First-principles data

At the one-shot HSE06 on r2SCAN+rVV10 orbitals and geometries level, a vacuum-separated Hf0.5Zr0.5O2 (110) slab containing 8 cation planes and constructed from the non-centrosymmetric orthorhombic structure (space group Pca2_1) (polar axis c, Hf and Zr in alternate planes, with 1 × (3 O replaced by 2 N) on each face per 37 Å² cell) (remark: this method missed its lab check; the k-mesh can miss a band edge) shows an IE from the bulk valence band edge (higher-E_vac face) of 6.77 eV and a depth of the bulk valence band maximum below the lower of the two surface vacuum levels of 6.42 eV.

At the r2SCAN+rVV10 level, a suspended 6-cation-layer-thick TiO2 membrane cut parallel to the (001) plane of anatase (I41/amd) (2×2 cell, with 3 × (O replaced by NH) on each face per 57 Å² cell) (remark: the same calculation in HSE06 missed its lab check; sensitive to the arrangement of H; the k-mesh can miss a band edge) shows an ionization energy (IE) from the bulk VBM to the mean vacuum level of the two faces of 6.80 eV.

According to r2SCAN+rVV10, an unsupported 6-cation-layer HfO2 (110) slab cleaved from the tetragonal P42/nmc phase (indexed on a 3.6 × 3.6 × 5.2 Å cell, with 1 × (O replaced by 2 F) on each face per 26 Å² cell) (remark: the same calculation in HSE06 missed its lab check; it may have no barrier to the lower form; only metastable; the k-mesh can miss a band edge) has an IE from the bulk valence band edge (higher-E_vac face) of 8.70 eV and a depth of the bulk valence band maximum below the lower of the two surface vacuum levels of 8.57 eV.

According to r2SCAN+rVV10, a free-standing (-111) film of 5 cation layers cut from monoclinic (P21/c) ZrO2 (with 1 × (O added as a peroxide) on each face per 44 Å² cell) (remark: not checked against measurements; the k-mesh can miss a band edge) has an IP (average of both sides) of 7.30 eV, an Eea averaged over the two sides of 3.16 eV and a calculated band gap (counting any surface states) of 4.1 eV.

According to one-shot HSE06 on r2SCAN+rVV10 orbitals and geometries, an unsupported w-GaN(0001) film (P6_3mc, 3 cation layers) (2×2 cell, with 3 × (OH⁻ added on the positive face and H⁺ added on the negative face) per 35 Å² cell) (remark: this method missed its lab check; sensitive to the arrangement of H; the k-mesh can miss a band edge) has an ionisation energy from the bulk band edge (polarisation's positive face) of 7.37 eV and an ionisation potential from the bulk valence band maximum at the negatively polarised face of 4.95 eV.

According to r2SCAN+rVV10, a freestanding (100)-oriented film of rocksalt MgO (Fm-3m, 8 cation layers thick) (2×2 cell, with 4 H2O taken up on each face per 35 Å² cell) (remark: the same calculation in HSE06 missed its lab check; sensitive to the arrangement of H; the k-mesh can miss a band edge) has an ionization energy (IE) from the bulk VBM to the mean vacuum level of the two faces of 4.98 eV.